{"formula": "HfSiTa", "sg": "Pnma", "xc": "DFT-r2SCAN", "calculated VBM–CBM gap [eV]": 0.00}
{"formula": "HRbSe", "sg": "P4/nmm", "xc": "DFT-HSE06", "calculated VBM–CBM gap [eV]": 3.22}